Computed values

r²SCAN gives orthorhombic Sc2Se3 in Pnma, No. 62 ((001) plane strained biaxially by +4.5%, remaining dimensions unchanged) (remark: without LO-TO splitting) a highest zone-center phonon of 255 cm-1. HSE06 predicts that monoclinic Cd4BeSe2Te3 in Cm, No. 8 (remark: without LO-TO splitting) has a highest zone-center phonon of 476 cm-1. HSE06 predicts that Nb2Fe in P-3m1 (remark: doubtful: a missing or small moment may come from starting with too little spin, or none; without LO-TO splitting) has a highest zone-center phonon of 261 cm-1. Stillinger-Weber (force field) gives Cd3HgTe4 in R3m (at 1 GPa) (remark: without LO-TO splitting) a highest zone-center phonon of 206 cm-1. PBEsol predicts that trigonal InPd9Sb2 in P-3m1, No. 164 (sheared by +2.25% between the [0001] and [1-100] axes) (remark: without LO-TO splitting) has a highest zone-center phonon of 207 cm-1. r²SCAN gives monoclinic Ag2Te2S in C2/m, No. 12 (remark: without LO-TO splitting) a highest zone-center phonon of 307 cm-1. r²SCAN gives ScAgCuIn in F-43m (+2% biaxial strain in the (001) plane) (remark: without LO-TO splitting) a highest zone-center phonon of 218 cm-1. rVV10 predicts that TiSnS3Se in Pm (at 8 GPa) (remark: without LO-TO splitting) has a highest zone-center phonon of 348 cm-1. PBEsol predicts that tetragonal SnTiO4 in I41md, No. 109 (remark: without LO-TO splitting) has a highest zone-center phonon of 756 cm-1. HSE12 predicts that tetragonal Cu2LiSbS4 in I-42m, No. 121 (remark: without LO-TO splitting) has a highest zone-center phonon of 374 cm-1. r²SCAN gives tetragonal AlAg2BS4 in I-4, No. 82 ((001) plane strained biaxially by +1.5%) (remark: without LO-TO splitting) a highest zone-center phonon of 601 cm-1. HSE06 predicts that rhombohedral In4Cu2Ni in R-3m, No. 166 (using the NiAu2In4 cell parameters) (remark: without LO-TO splitting) has a highest zone-center phonon of 183 cm-1. MEAM (force field) predicts that tetragonal Cu4Pd in I4/m, No. 87 ([001] axis strained uniaxially by +1.5%) (remark: without LO-TO splitting) has a highest zone-center phonon of 210 cm-1. PET-MAD-S 1.6 (machine-learned potential) gives orthorhombic Zn5HgTe6 in C222, No. 21 (remark: without LO-TO splitting) a highest zone-center phonon of 188 cm-1. r²SCAN predicts that Pd6In3Tl2Ga in Cmmm (remark: without LO-TO splitting) has a highest zone-center phonon of 195 cm-1. PBEsol predicts that monoclinic ordered In0.5GaAl0.5NAs in Pm, No. 6 (at 4 gigapascals) (remark: without LO-TO splitting) has a highest zone-center phonon of 604 cm-1. PBEsol predicts that orthorhombic AlGa2P2As in Imm2, No. 44 ((010) plane strained biaxially by +2%) (remark: without LO-TO splitting) has a highest zone-center phonon of 417 cm-1. r²SCAN predicts that tetragonal CdZnZrSc in I4/mmm, No. 139 (using the YZrZnCd cell parameters) (remark: without LO-TO splitting) has a highest zone-center phonon of 208 cm-1. LDA gives monoclinic CaSb2S3O in Cm, No. 8 (remark: without LO-TO splitting) a highest zone-center phonon of 498 cm-1. CHGNet 0.3.0 (machine-learned potential) gives C49 HfSi2 in Cmcm, No. 63 (remark: without LO-TO splitting) a highest zone-center phonon of 367 cm-1. rVV10 gives trigonal PtSeTe in P-3m1, No. 164 (remark: without LO-TO splitting) a highest zone-center phonon of 189 cm-1. PET-OMat-S+D3(BJ) (machine-learned potential) gives orthorhombic In3B2As5 in Imm2, No. 44 (remark: without LO-TO splitting) a highest zone-center phonon of 591 cm-1. HSE06 predicts that Na2In2TeSe3 in C2 (on the lattice of Ag2In2TeSe3) (remark: without LO-TO splitting) has a highest zone-center phonon of 238 cm-1. LDA gives trigonal AlInBP3 in P3m1, No. 156 (remark: without LO-TO splitting) a highest zone-center phonon of 711 cm-1. PET-OMAD-S (machine-learned potential) gives trigonal Cd2Au2YMg in P-3m1, No. 164 (remark: without LO-TO splitting) a highest zone-center phonon of 235 cm-1. PBEsol gives rhombohedral OsNaO3 in R-3c, No. 167 (remark: without LO-TO splitting) a highest zone-center phonon of 744 cm-1. PBEsol predicts that Mg4ZnO5 in I4/m (remark: without LO-TO splitting) has a highest zone-center phonon of 518 cm-1. HSE06 gives monoclinic CoK2F2Br2 in C2/m, No. 12 (remark: without LO-TO splitting) a highest zone-center phonon of 467 cm-1. PET-OMat-S (machine-learned potential) predicts that cubic PdNiMg2 in Fm-3m, No. 225 (using the Mg2NiCu cell parameters) (remark: without LO-TO splitting) has a highest zone-center phonon of 310 cm-1. PET-OMat-S (machine-learned potential) predicts that trigonal Sn6STe5 in P-3m1, No. 164 ((10-10) plane strained biaxially by -3%) (remark: without LO-TO splitting) has a highest zone-center phonon of 184 cm-1. HSE06 gives Hf3MoRu2 in P4/mmm (remark: without LO-TO splitting) a highest zone-center phonon of 231 cm-1. r²SCAN gives Ir2RhAl3 in Cmmm (remark: without LO-TO splitting) a highest zone-center phonon of 367 cm-1.